DFT results

| Compound | Symmetry | Functional | Result |
|---|---|---|---|
| monoclinic KMoRbSe4 | #11 | r²SCAN+rVV10 | m*h,b 0.49 m0; m* of holes at 6° from the a-axis 1.1 m0; hole effective mass at 6° from the c* axis 14 m0 |
| rhombohedral Ge2I2Se | #166 | r²SCAN+rVV10 | valence-band hole effective mass within the ab plane 0.25 m0; hole effective mass along the c axis 0.73 m0 |
| orthorhombic C18H10FeN6Pd | #58 | r²SCAN+rVV10 | hole effective mass along the c axis 2.5 m0; a-axis hole effective mass 2.9 m0 |
| monoclinic C16H20Cl2N4O4 | #5 | r²SCAN+rVV10 | effective hole mass 12° away from the [101] direction 3.6 m0; effective hole mass 6° away from the [10−1] direction 8.9 m0; m*h,b 11 m0 |
| C17H16N2O4S | P-1 | r²SCAN+rVV10 | hole effective mass along [101] 1.6 m0; effective hole mass 25° away from the [10−1] direction 4.4 m0; hole mass 2° off the (010) normal 35 m0 |
| monoclinic C16H16S2 | #14 | r²SCAN+rVV10 | hole effective mass along a* 1.9 m0; hole effective mass along the c axis 4.4 m0; m*h,b 7.9 m0 |
| tetragonal Bi2Pt4Sb2Ti3 | #121 | r2SCAN | valence-band hole effective mass within the ab plane 0.41 m0 |
| monoclinic Au2K2Te4U | #12 | r²SCAN+rVV10 | m*h,b 0.23 m0; m* of holes at 7° from the a-axis 3.4 m0; hole effective mass at 7° from the c* axis 13 m0 |
| monoclinic Br2O2Pb2Zn | #12 | r²SCAN+rVV10 | mh* (5° from a*) 0.71 m0; m*h,b 0.84 m0; hole eff. mass (5° from c) 1.6 m0 |
| monoclinic BiGaO5Zr | #15 | r2SCAN | mh* (14° from a*) 0.71 m0; m*h,b 0.84 m0; hole eff. mass (14° from c) 3.5 m0 |
| triclinic C14H9O10S2Yb | #2 | r²SCAN+rVV10 | m*h,b 2.9 m0 |
| TaWO5 | C2/c | r²SCAN+U | hole effective mass along the c axis 1.4 m0; m*h,b 5.0 m0 |
| monoclinic BiP2RbS6 | #4 | r²SCAN+rVV10 | hole eff. mass (4° from c) 1.6 m0; mh* (4° from a*) 3.4 m0; m*h,b 5.1 m0 |
| rhombohedral Ga2O7PbSb2 | #155 | r2SCAN | valence-band hole effective mass within the ab plane 1.2 m0; hole effective mass along the c axis 0.68 m0 |
| Rb2F13 | P-1 | r2SCAN | m*h,b 2.8 m0 |
| AuSc3O6 | P-1 | r2SCAN | hole mass 23° off the (010) normal 1.3 m0; effective hole mass 16° away from the [011] direction 2.5 m0; mh* (7° from a*) 6.0 m0 |
| monoclinic Br4Cl2HfRb2 | #12 | r²SCAN+rVV10 | m*h,b 0.80 m0; hole effective mass along the c axis 1.0 m0 |
| trigonal Fe2K3NaO8 | #164 | r²SCAN+U | valence-band hole effective mass within the ab plane 11 m0; hole effective mass along the c axis 22 m0 |
| monoclinic Rb2S2SnTe | #12 | r²SCAN+rVV10 | m*h,b 0.80 m0; effective hole mass 8° away from the [10−1] direction 1.5 m0; effective hole mass 14° away from the [101] direction 3.2 m0 |
| orthorhombic NaP3Th2 | #71 | r²SCAN+rVV10 | m*h,b 0.39 m0; hole effective mass along the c axis 0.63 m0; a-axis hole effective mass 0.94 m0 |
| monoclinic Ba2O6Rb2U | #12 | r2SCAN | m* of holes at 13° from the a-axis 2.2 m0; m*h,b 4.4 m0; hole effective mass at 13° from the c* axis 5.0 m0 |
| NpSb2O6 | C2/m | r²SCAN+rVV10 | effective hole mass 22° away from the [10−1] direction 0.79 m0; m*h,b 1.3 m0; effective hole mass 29° away from the [101] direction 2.5 m0 |
| orthorhombic CCuLiO3 | #73 | r2SCAN | m*h,b 1.2 m0; a-axis hole effective mass 8.3 m0 |
| Ba2YPaO6 | C2/m | r2SCAN | mh* (7° from a*) 0.95 m0; hole eff. mass (7° from c) 2.5 m0; m*h,b 2.6 m0 |